Calculated properties

Calculations on the recoil ejection of Co from the surface of clean Co(0001) surface (recoil direction 50° off the outward surface normal, random unblocked azimuth, given to an outermost Co atom with 9 Co-Co bonds to the surface, 0.63 nm² supercell, 0 K) with r2SCAN molecular dynamics (remark: not checked against measurements) yield an estimated outward kinetic energy of the ejected Co atom after a recoil of 8.514 eV of 0.03 eV, an estimated outward kinetic energy of the ejected Co atom after a recoil of 10.42 eV of 1.42 eV and an estimated outward kinetic energy of the ejected Co atom after a recoil of 13.45 eV of 3.34 eV. Calculations on vacancy-assisted Y migration in cubic AlNi [Pm-3m] (Y_Ni + V_Ni start, lowest-energy pair with Y on the Al site, rich limits from the elemental phases or spontaneous vacancy formation, competing phases ignored) with RPBE on r2SCAN geometries (remark: the same calculation in r2SCAN missed its lab check; may not be converged with the cell's size; an upper bound; diffusion in real samples may be far faster) yield a Ni-rich activation energy for diffusion via equilibrium vacancies of 2.99 eV and an Al-rich activation energy for diffusion via equilibrium vacancies of 1.95 eV. With harmonic transition-state theory on r2SCAN+rVV10//rev-vdW-DF2, we obtain for MoBr* dissociation into Mo* and Br* on the Si-terminated (10-11) surface of hexagonal MoSi2 (remark: the same calculation in rev-vdW-DF2 missed its lab check on barriers; no saddle, and the path may rise further) a log₁₀ of the forward rate constant k_f (s⁻¹) at 200 °C of 3.2, a log₁₀ of the forward rate constant k_f (s⁻¹) at 300 °C of 5.0 and a log₁₀ of the forward rate constant k_f (s⁻¹) at 400 °C of 6.2. Calculations on the band of the rock of SiH3 bonded to O (2 modes per cell) at the reacting site after the step O-H* + SiH3(NiPr2) → O-SiH3* + HNiPr2 on amorphous SiO2 surface with 4.1 OH groups per nm² (A_cell = 1.5 nm²) with GGA-PBEsol (remark: such values missed their lab check in r2SCAN+rVV10; one small patch, and a learned potential made the glass; the product may have lower forms; less sure, as it couples to atoms that were held) yield an intensity-weighted band centre (harmonic) of 700 cm^-1. Calculations on the elementary step H2O* + * → OH* + H* on Rh(100) with harmonic transition-state theory on r2SCAN+rVV10//rev-vdW-DF2 (remark: the same calculation in rev-vdW-DF2 missed its lab check on barriers) yield a log₁₀ of the forward rate constant k_f (s⁻¹) at 200 °C of 7.4, a log₁₀ of the forward rate constant k_f (s⁻¹) at 300 °C of 8.2, a log₁₀ of the forward rate constant k_f (s⁻¹) at 400 °C of 8.7, a log10 of the reverse rate coefficient in s⁻¹ per surface site at 300 °C, for unit coverages of the reacting species of 4.7 and a base-10 logarithm of the reactive sticking coefficient at 300 °C of -1.2. With r2SCAN+rVV10, we obtain for the band of the rock of NH2 bonded to Si (4 modes per cell) at the reacting site before the step Ru(chd)(CO)3 → Ru(chd)(CO)2* + CO (chd = 1,3-cyclohexadiene) on β-Si3N4(0001) with NH2 and NH coverages of 6.0 and 6.0 nm⁻² (A_cell = 1.5 nm²) (remark: less sure, as it couples to atoms that were held) a proportion of the band due to the named motion of 76 %. Calculations on an In atom (bonded to 4 O; 2.69 Å from the defect) at interstitial H (charge -1; as a hydroxyl; nearest metals In at 2.7 Å, In at 2.8 Å, In at 2.9 Å, In at 3.2 Å and In at 3.7 Å) in amorphous In2O3 with LAK on r2SCAN geometries (remark: such values missed their lab check, which had only other elements; a learned potential made the glass; metals trap two of the electrons, and in HSE06 such forms are almost never as stable as charge +1) yield a ¹¹⁵In NQCC (C_Q) of 164 MHz. With PBEsol on HSE06 geometries, we obtain for Li on Al's site next to Ti on Al's site in wurtzite AlN [P63mc] (charge 0, spin 1/2, about Cs symmetry, nucleus: N with 4 Al at 1.89 to 1.90 Å, 2.89 Å from the atom with the most spin) an a_iso(¹⁴N) of 2.48 MHz, a nitrogen-14 anisotropic hyperfine parameter (A∥ − a)/2 of 2.68 MHz, a ¹⁴N quadrupole coupling constant e²qQ/h of 0.23 MHz and an integrated spin magnetization in the atom's Voronoi volume of 0.050 electrons.